Computed values

[DFT (r2SCAN)] Ca8PtSn2 in C2/m: field gradient Vzz (Pt) = 4.83 ×10²¹ V/m², field gradient's asymmetry (Pt) = 0.02
[r2SCAN with HSE06 band edges] GaVO4 in C2/m, V on Ga's site: transition level below conduction band (0/-1) = 0.69 eV
[DFT (r2SCAN)] CaRuIrAs2 in I-4m2, 193Ir Mössbauer spectrum: quadrupole splitting (Ir) = 1.66 mm/s, field gradient Vzz (Ir) = 10.8 ×10²¹ V/m², field gradient's asymmetry (Ir) = 0.00
[r2SCAN + SOC] Ti2TaCo3 in Imma, #74: orbital moments (spins along a, Ta) = -0.066 μB, orbital moments (spins along c, Ta) = -0.066 μB
[r2SCAN+rVV10 with HSE06 band edges] AcBi3S6 in P21/m, #11, Mn_Bi, Wyckoff 2e, x = 0.34, y = 0.25, z = 0.9 (remark: further charges may be stable): transition level above valence band (+4/+3) = 0.15 eV, transition level below conduction band (+4/+3) = 1.89 eV
[r2SCAN + SOC] V2Ni3Pd2 in C2/m, #12: orbital moments (spins along [0.19 1 −0.72], V) = 0.003 μB, orbital moments (spins along [1 −0.62 0.36], V) = 0.000 μB
[DFT (r2SCAN)] Y5IrPd4 in P4/mmm, #123, 193Ir Mössbauer spectrum: quadrupole splitting (Ir) = 0.21 mm/s, field gradient Vzz (Ir) = 1.36 ×10²¹ V/m², field gradient's asymmetry (Ir) = 0.00
[HSE06 + SOC] hexagonal GeSb2Te4 in R-3m, holes: highest power factor over relaxation time (with a coefficient of at least 100 microvolt per K, 300 K) = 16 ×10¹⁰ W/(m K² s)
[HSE06 + SOC] Sc3PbB in Pm-3m, #221, mobile holes (h⁺): highest power factor over relaxation time (300 K) = 7.6 ×10¹⁰ W/(m K² s), highest power factor over relaxation time (600 K) = 24 ×10¹⁰ W/(m K² s), highest power factor over relaxation time (900 K) = 35 ×10¹⁰ W/(m K² s)
[r2SCAN with hybrid band edges] amorphous Ti0.8Ca0.2O1.8 on Si (remark: a learned potential made the glass; this method failed its lab check): electron barrier = 0.286 eV
[DFT (r2SCAN)] Sr5Au2Bi in I4/mcm, 197Au Mössbauer spectrum: quadrupole splitting (Au) = -1.18 mm/s, field gradient Vzz (Au) = -11.1 ×10²¹ V/m², field gradient's asymmetry (Au) = 0.19
[r2SCAN with HSE06 band edges] BaAl4O7 in Pnma, #62, Ba_i (remark: further charges may be stable): transition level below conduction band (+2/+1) = 0.76 eV
[DFT (r2SCAN)] SrY2Ru in P4/mmm, #123: states at the Fermi level per eV per atom of its element (Sr 4d) = 0.16, states at the Fermi level per eV per atom of its element (Y 4d) = 0.11, states at the Fermi level per eV per atom of its element (Ru 4d) = 0.061
[DFT (r2SCAN)] IrPtGa2 in P4/mmm: field gradient Vzz (Ir) = 16.5 ×10²¹ V/m², field gradient's asymmetry (Ir) = 0.00, quadrupole coupling size (Ir) = 326 MHz, highest NQR line (Ir) = 163 MHz, field gradient Vzz (Pt) = 10.5 ×10²¹ V/m², field gradient's asymmetry (Pt) = 0.00
[HSE06 + SOC] AgRhS2 in P21/m, #11, mobile holes (h⁺): highest power factor over relaxation time (300 K) = 19 ×10¹⁰ W/(m K² s), highest power factor over relaxation time (600 K) = 41 ×10¹⁰ W/(m K² s), highest power factor over relaxation time (900 K) = 57 ×10¹⁰ W/(m K² s)
[hybrid DFT (HSE06)] amorphous TeO2, interstitial C, mean over sites (remark: this method failed its lab check; a learned potential made the glass): transition level above valence band (+3/+2) = 1.36 eV, transition level below conduction band (+3/+2) = 2.56 eV, transition level above valence band (+4/+2) = 1.84 eV, transition level below conduction band (+4/+2) = 2.08 eV
[r2SCAN with HSE06 band edges] wurtzite-derived cadmium germanium nitride, N_i (remark: further charges may be stable): classical barrier to nonradiative capture (electron capture at charge +2) = 0.07 eV
[DFT (r2SCAN)] Mg4RhAu in C2/m, #12: field gradient's asymmetry (Rh) = 0.08, field gradient Vzz (Au) = 8.68 ×10²¹ V/m², field gradient's asymmetry (Au) = 0.63, quadrupole coupling size (Au) = 115 MHz, highest NQR line (Au) = 61.1 MHz
[DFT (r2SCAN)] ScTi6Sn4 in R-3m: Curie temperature = 222 K, mean field temperature = 325 K, Curie Weiss temperature = 325 K, magnon bandwidth = 294 meV
[DFT (r2SCAN)] Ca3PN in Pnma: hole polaron mass = 1.1 m_e
[r2SCAN + SOC] Cs2TlCrI6 in Fm-3m, #225: orbital moments (spins along [1 1 −1], I) = 0.010 μB, orbital moments (spins along [1 −1 0], I) = 0.010 μB
[r2SCAN+rVV10 with HSE06 band edges] cubic lead sulfide (100)/tetragonal magnesium antimonate (100) heterointerface (remark: this method missed its lab check): conduction offset (film less substrate) = 0.82 eV
[DFT (r2SCAN)] IrAsSe in Pca21, #29, 193Ir Mössbauer spectrum: quadrupole splitting (Ir) = -0.93 mm/s, field gradient Vzz (Ir) = -6.01 ×10²¹ V/m², field gradient's asymmetry (Ir) = 0.22
[hybrid DFT (HSE06)] SrMn2O6 in P-31m, #162: calculated band gap = 0.61 eV